{"formula": "amorphous In-Ga-Zn oxide (In:Ga:Zn = 10:1:1)", "case": "O atom (bonded to 4 In; 3.97 Å from the defect) at interstitial H (charge -1; as a hydroxyl; nearest metals Ga at 2.5 Å, In at 2.7 Å, In at 2.9 Å, In at 2.9 Å and In at 2.9 Å)", "xc": "DFT (r2SCAN)", "remark": "such values missed their lab check; a learned potential made the glass; metals trap two of the electrons, and in HSE06 such forms are almost never as stable as charge +1; the sign means little, as η is near 1", "quadrupole coupling C_Q of ¹⁷O [MHz]": 2.33, "field-gradient asymmetry η": 0.97}
{"formula": "a-In-Ga-O (cation ratio In:Ga = 1:5)", "case": "O atom (bonded to 1 In and 2 Ga; 3.82 Å from the defect) at interstitial H (charge -1; as H on metal; nearest metals Ga at 1.5 Å, Ga at 2.3 Å, Ga at 2.9 Å, Ga at 3.3 Å and In at 3.4 Å)", "xc": "HSE06 on r²SCAN geometries", "remark": "such values missed their lab check; a learned potential made the glass; usually not the lowest form at this charge", "quadrupole coupling C_Q of ¹⁷O [MHz]": 6.20}
{"formula": "In-Ga-Zn oxide (amorphous, 2:1:3 metal atomic ratio)", "case": "O atom (bonded to 2 In and 1 Zn; to 3 In and 1 Zn without the defect; 2.09 Å from the defect) at an O vacancy (charge +2; the missing O was bonded to 3 In and 1 Zn; nearest metals Zn at 2.1 Å, In at 2.2 Å, In at 2.4 Å, In at 2.6 Å and In at 3.5 Å)", "xc": "LAK on r²SCAN geometries", "remark": "such values missed their lab check; a learned potential made the glass; includes a lasting rearrangement of the glass", "quadrupole coupling C_Q of ¹⁷O [MHz]": 5.42}
{"formula": "a-In-Ga-O (cation ratio In:Ga = 2:1)", "case": "O atom (bonded to 3 In; 2.87 Å from the defect) at an O vacancy with one H 2.8 Å away (charge -1; as H on metal; the missing O was bonded to 2 In and 2 Ga; the metals nearest to the vacant site are In at 1.8 Å, Ga at 1.9 Å, In at 2.2 Å, Ga at 2.5 Å and Ga at 3.6 Å)", "xc": "DFT (r2SCAN)", "remark": "such values missed their lab check; a learned potential made the glass; metals trap two of the electrons, and in HSE06 such forms are almost never as stable as charge +1; includes a lasting rearrangement of the glass", "quadrupole coupling C_Q of ¹⁷O [MHz]": 4.86, "field-gradient asymmetry η": 0.34}